According to r2SCAN, MoFr₂OCl₅(100) surface (I4mm) (14.5 Å thin film) has a magnetic moment per atom of 0.11 μB/atom.
At the LDA level, AlCoCr₂Y₂ (C2/m) shows an electronic density of states near the Fermi level (within about 0.4 eV) of 1.233 states/eV per atom.
At the PBEsol level, Zn₄Pt₅Fe(110) surface (P4/mmm) (6.0 Å thin film) (remark: doubtful) shows an electronic density of states near the Fermi level (within about 0.2 eV) of 0.434 states/eV per atom and a spin polarization near the Fermi level of -44.26 %.
According to r2SCAN+SOC, a neutral C interstitial in Hf3Ti2W3C4 (P3m1) (48-atom cell, from the pure elements) (remark: doubtful: it includes the strain energy of another functional's geometry) has an E_f of -2.68 eV.
According to vdW-DF2, PtFe₈(100) surface (I4/mmm) (17.1 Å thin film) (remark: doubtful: it includes the strain energy of another functional's geometry) has a surface energy of 1.78 J/m².
At the r2SCAN level, Ta-site Sn (Sn_Ta) in D022 Pd₃Ta (20% Sn doping) shows an a-axis lattice constant of 3.925 Å, a c of 7.968 Å, a mean dopant–neighbour distance over the 12 closest atoms of 2.828 Å and a change in cell volume per atom of 1.099 %.
According to r2SCAN+D3(BJ), a 2D sheet of PtSSe (remark: doubtful) has an ionisation energy of 6.02 eV.
According to PBEsol, the neutral Y self-interstitial (Yᵢ) in ZnY₆GeN₈ (P-42m) (calculated in a cell of 32 atoms) has a maximum local spin moment of 0.053 μ_B.
At the r2SCAN+D3(BJ) level, RbCO₂(010) surface (Pbam) (11.3 Å thin film) shows a calculated bandgap energy of 0.00 eV.
At the PBEsol level, F substituting for O in LaCuO3 (R-3c) (1 in 24) shows an electronic density of states near the Fermi level (within about 0.4 eV) of 0.268 states/eV per atom.
According to r2SCAN, the (100) surface of La2AgGa2 (P4/mbm) (10.6 Å film) has a mean NN distance of 2.918 Å, a separation of the film's two opposite outermost atomic planes of 9.540 Å and a shortest interatomic contact of 2.704 Å.
At the LDA level, Al₃MoSc₄ (Fmmm) (remark: doubtful: the average over energy may be far from the value at the Fermi level itself, and can even change the other way) shows an electronic density of states near the Fermi level (within about 0.4 eV) of 0.681 states/eV per atom.
At the MEAM (force field) level, NiCo₅(10-10) surface (P-62m) (7.4 Å thin film) shows a surface energy of 2.04 J/m².
At the GAM level, a neutral Sb vacancy (site 2 of 2) in Ca8Sb5P (I-4) (28-atom cell, from the pure elements) (remark: doubtful: it includes the strain energy of another functional's geometry) shows an E_f of 0.83 eV.
According to r2SCAN, Pb₃Zr₅ (P6₃/mcm) has an a-axis lattice constant of 8.623 Å and a c of 5.870 Å. As measured, it has a = 8.529, c = 5.864 Å (D8_8).
At the PBEsol level, Nb-site W (W_Nb) in Nb₂TaV₃C₆ (P-1) (1 out of 4) shows an electronic density of states near the Fermi level (within about 0.4 eV) of 0.443 states/eV per atom.
At the HSE06 level, CdSn5TeS5 (Cm) shows a calculated bandgap energy of 1.06 eV.
According to r2SCAN, Ac₂S₂Te(11-20) surface (P-3m1) (4.8 Å thin film) has an electron affinity of 2.40 eV.
According to r2SCAN, Zr2HF (P-4m2) has a V/N of 14.5 Å^3/atom.
At the PBEsol level, Sn₂Nb(101) surface (I4/mcm) (8.6 Å thin film) shows a vacuum work function of 4.32 eV.
According to r2SCAN, ordered Mg₃Pd₄Sb₀.₅As₀.₅ (P2/m) has an average distance from Sb to its 8 nearest neighbors of 2.773 Å and an average distance from As to its 8 nearest neighbors of 2.715 Å.
At the r2SCAN+SOC level, Te-site Se (Se_Te) in Hf₃Te (P1) (1 out of 8) (remark: doubtful: it includes the strain energy of another functional's geometry) shows a substitution energy E_sub of -0.81 eV.
At the r2SCAN-L level, IrLaSiP (P4/nmm) shows an electronic density of states near the Fermi level (within about 0.4 eV) of 0.336 states/eV per atom.
At the HSE06 level, a neutral Co antisite on the Ru site (Co_Ru) (next to 6 Co, 2 Ru, 2 Ti and 2 W) in Co₃Ru₃WTi (P-4m2) (pure-element reservoirs, 32-atom supercell) (remark: doubtful: it includes the strain energy of another functional's geometry) shows an E_f of 0.85 eV.